Simulation summary

the gas-phase ion-pair formation e⁻ + Hf(OMe)4(SMe2) → Hf(OMe)3(SMe2)⁺ + OCH3⁻ + e⁻ was studied in r²SCAN-D4//ωB97X-D3(BJ) (remark: not checked against measurements), where its thermodynamic threshold (T = 0 K) equals 7.66 eV.
An In atom (neighbours O at 2.15, 2.15, 2.16, 2.19, 2.25 and 2.27 Å; nearest metal Ga at 3.24 Å; 3.62 Å from the defect) at an O vacancy with one H 3.4 Å away (charge 0; as H on metal; the missing O was bonded to 3 In and 1 Ga; the metals nearest to the vacant site are In at 1.6 Å, Ga at 2.2 Å, In at 2.3 Å, In at 3.3 Å and Ga at 3.6 Å) in amorphous In-Ga oxide (In:Ga = 1:1) was studied in LAK on r²SCAN geometries (remark: a learned potential made the glass; this form is never the stable one in HSE06), where its s-channel spin population in the atom's projector augmented-wave sphere equals 0.001 electrons, its p component of the local spin magnetization in the PAW sphere equals 0.001 electrons and its l = 2 spin population in the atom's PAW augmentation sphere equals 0.001 electrons.
Within r2SCAN, Rh at the Σ3 (111)[1-10] symmetric tilt grain boundary in fcc Cu (substituting for Cu on the boundary plane, one solute atom per 0.66 nm²) (remark: this method missed its lab check) is found to have an E$_{seg}$ vs. substitutional solute in bulk Cu (E$_{seg}$ < 0: segregation favored) of 0.04 eV.
adsorbed layer of H atoms on Rh(100) (1.16 nm² cell) was studied in rev-vdW-DF2, where its adsorbate formation energy averaged over the layer, 16.3 nm⁻², with the chemical potential set by H$_{2}$(g) equals -0.47 eV, its adsorbate formation energy averaged over the layer, 21.5 nm⁻², with the chemical potential set by H$_{2}$(g) equals -0.43 eV and its adsorbate formation energy averaged over the layer, 23.2 nm⁻², with the chemical potential set by H$_{2}$(g) equals -0.41 eV.
Within r2SCAN, an In atom (bonded to 6 O; 2.67 Å from the defect) at interstitial H (charge +1; as a hydroxyl; nearest metals Zn at 2.3 Å, In at 2.4 Å, In at 2.6 Å, In at 2.7 Å and In at 3.5 Å) in amorphous InGaZnO_x (In/Ga/Zn molar ratio 3/2/1) (remark: such values missed their lab check, which had only other elements; a learned potential made the glass) is found to have a quadrupole coupling constant C_Q of ¹¹⁵In of 170 MHz and an asymmetry parameter of the nuclear quadrupole interaction of 0.62.
Within one-shot HSE06 on r²SCAN+rVV10 orbitals and geometries, a free-standing (011) film of 8 cation layers cut from polar orthorhombic (Pca21) HfO2 (polar axis c, with 1 NH3 taken up on each face per 37 Å² cell) (remark: not checked against measurements; the bare film is only metastable; it may have no barrier to the lower form; sensitive to the arrangement of H; only metastable) is found to have a change in ionization potential relative to the bare film (from the bulk VBM, averaged over both surfaces) of 0.31 eV.
the (112) symmetric tilt grain boundary about the [1$\bar{1}$0] axis in θ-CuAl$_{2}$, with Mo replacing Cu (1.21 solute atoms per nm²) was studied in r²SCAN + Landauer transport (remark: this method missed its lab check on pure metals' clean boundaries; may include another fault beside the boundary; a lower structure may exist; may not be converged), where its increase in resistance-area product over the clean boundary equals 0.322 fΩ m², its AR equals 0.910 fΩ m², its mean reflection coefficient for electrons equals 47.5 % and its specific Landauer conductance (per unit area) equals 0.5219 ×10¹⁵ S/m².
A Zn atom (bonded to 4 O; 2.74 Å from the defect) at an O vacancy (charge +2; the missing O was bonded to 2 In and 2 Zn; nearest metals In at 2.4 Å, In at 2.7 Å, Zn at 2.7 Å, Zn at 2.7 Å and Zn at 2.7 Å) in amorphous In-Zn mixed oxide with a molar In-to-Zn ratio of 1:1 was studied in r2SCAN (remark: such values missed their lab check; a learned potential made the glass), where its C_Q(⁶⁷Zn) equals 24.6 MHz and its asymmetry parameter of the nuclear quadrupole interaction equals 0.53.
Within HSE06-D3(BJ)//r²SCAN+rVV10, the etch step (*O)SiF3 + H2O(g) → *OH + SiF3(OH)(g) (H2O breaking the last Si-O back bond; once the site has reacted with 2 HF) on a-SiO$_{2}$ surface at a coverage of 4.1 F nm⁻² (at the Si that starts bonded to F at 1.56, F at 1.57, F at 1.57 and O at 1.60 Å, whose 1.60 Å bond breaks, 1.45 nm² cell) (remark: r2SCAN+rVV10 missed its lab check on barriers; one patch of a glass that a learned potential made; one site of one small amorphous model; the surface is metastable, as it has a lower form) is found to have an activation energy from the adsorbed state of 1.25 eV, a transition state energy E$_{TS}$ referenced to the free reactants of 0.69 eV and an E(TS) − E(adsorbed products) of 0.93 eV.
Within HSE06-D3(BJ)//r²SCAN+rVV10, the reaction BaH* + F* → Ba vacancy + BaHF(g) at a top Ba atom (originally bonded to 7 F) on BaF$_{2}$ (111) surface (1.48 nm² cell) (remark: not checked against measurements) is found to have a desorption energy (E$_{des}$) of the etch product of 5.80 eV.
Within HISS, near-interfacial O_i defect in an a-ZrO$_{2}$/a-Al$_{2}$O$_{3}$ stack (5.3 Å into the amorphous ZrO2 from interface 1, bonded to 3 Zr at charge +2, bonded to 3 Zr at charge -2) (remark: one site in one model; a metastable level in HSE06; its depth differs with its charge; the same calculation in HSE06 missed its lab check) is found to have a thermodynamic transition level ε(0/-1) relative to the valence band maximum of amorphous ZrO$_{2}$ of 3.29 eV.
Within one-shot HSE06 on r²SCAN+rVV10 orbitals and geometries, an unsupported 6-cation-layer (100) slab cleaved from ferroelectric o-Hf$_{0.5}$Zr$_{0.5}$O$_{2}$ (Pca21) (polar axis c, Hf and Zr in alternate planes, 1×2 cell, bare, doped with 1 Zn for Hf and 1 O vacancy per 51 Å² cell, dopants in the middle layers) (remark: not checked against measurements; the doped film is only metastable; includes a rearrangement of a face) is found to have a solution energy, taking up wurtzite ZnO and giving off monoclinic HfO$_{2}$ of 1.423 eV per Zn.
The band of the Hf-N stretch of N bonded to two C and Hf (mixed with the skeletal bend at N bonded to two C and Hf; one mode per cell) at the reacting site after the step N-Hf(NH2)(NMe2)2* + NH3 → N-Hf(NH2)2(NMe2)* + HNMe2 (earlier: Hf(NMe2)4 binds at N-H and loses NMe2 as HNMe2, then NH3 replaces the grafted group's NMe2 with NH2, releasing HNMe2) on β-Si$_{3}$N$_{4}$(0001) with 6.0 NH$_{2}$/nm² and 6.0 NH/nm² (1.5 nm² cell) was studied in PBEsol (remark: not checked against measurements; another conformer than in r2SCAN+rVV10; the product may have lower forms; less sure, as it couples to atoms that were held), where its I$_{IR}$ per cell (E ⊥ surface) equals 0.4 km/mol.
A neutral As atom on N's site in H-covered AlN(0001)-2×2 with N adatoms (1.00 nm² cell) was studied in rev-vdW-DF2//r²SCAN+rVV10 (remark: r2SCAN+rVV10 missed its lab check; includes a rearrangement of the surface), where its segregation energy from the sixth atomic layer to an adatom's place (negative if favourable) equals -4.33 eV, its segregation energy from the sixth atomic layer to the second atomic layer (negative if favourable) equals -4.44 eV and its segregation energy from the sixth atomic layer to the fourth atomic layer (negative if favourable) equals -0.39 eV.
WCl on Si-terminated tetragonal WSi$_{2}$(112) with 12.1 preadsorbed Si atoms/nm² (1.24 nm² cell) was studied in RPBE//rev-vdW-DF2 (remark: the same calculation in rev-vdW-DF2 missed its lab check on clean surfaces), where its formation energy (reference species: W(s), HCl(g), H$_{2}$(g)) equals -0.23 eV and its adsorption energy relative to that on the clean surface (positive = destabilized) equals 0.75 eV.
SiH2(NHtBu)2 adsorbed on bare hexagonal La2O3(0001) (coverage 0.83 per nm², intact) was studied in HSE06-D3//r²SCAN+rVV10 (remark: not checked against measurements), where its ΔE$_{ads}$ (negative means binding) equals -2.29 eV.